Simulation summary

Task: estimate the r2SCAN+rVV10 result for Cs5TaS4Br2 (space group Amm2).
Answer: mean Bader charge on cesium atoms 0.83 e, mean Bader charge on tantalum atoms 2.09 e, mean Bader charge on sulfur atoms -1.14 e and mean Bader charge on bromine atoms -0.83 e

Q: What does r2SCAN give for LaNb2Ni9 (space group R-3m)?
A: The mean Bader charge on lanthanum atoms is 1.35 e, the mean Bader charge on niobium atoms is 1.07 e and the mean Bader charge on nickel atoms is -0.39 e.